r2SCAN+rVV10 predicts that a CuInP2S6-type monolayer of CuSbP2S6 (relaxed from a polar start, dipole pointing up) (remark: this method missed its lab check; another form is lower than the polar one) has a z of the mobile cation relative to the layer's middle of 1.357 angstrom.
r²SCAN predicts that single-layer AgSbP2Se6 with the CuInP2S6 structure (dipole-down state, relaxation started from a polar geometry) (remark: the same calculation in r2SCAN+rVV10 missed its lab check; it has no polar well) has a z of the mobile cation relative to the layer's middle of 0.001 angstrom.
r2SCAN+rVV10 predicts that single-layer CuAlP2Se6 with the CuInP2S6 structure (P↑, relaxed from a polar initial configuration) (remark: this method missed its lab check; another form is lower than the polar one) has a z of the mobile cation relative to the layer's middle of 1.172 angstrom.
LDA gives single-layer AgLaP2Se6 with the CuInP2S6 structure (dipole-down state, relaxation started from a polar geometry) (remark: the same calculation in r2SCAN+rVV10 missed its lab check) a z of the mobile cation relative to the layer's middle of 0.808 angstrom.
PBEsol predicts that a CuInP2S6-type monolayer of CuBiP2Se6 (relaxed from a polar start, dipole pointing up) (remark: the same calculation in r2SCAN+rVV10 missed its lab check; another form is lower than the polar one) has a z of the mobile cation relative to the layer's middle of 1.246 angstrom.
r²SCAN gives single-layer CuInP2Se6 with the CuInP2S6 structure (-2% isotropic in-plane strain, structural relaxation from a polar state, polarization directed upward) (remark: the same calculation in r2SCAN+rVV10 missed its lab check) a z of the mobile cation relative to the layer's middle of 1.327 angstrom.